Calculated properties

Task: estimate the rev-vdW-DF2 result for HNMe2 adsorbed on bare W(110) (coverage 0.88 per nm², intact).
Answer: shortest N(adsorbate)-W(surface) bond length 2.32 Å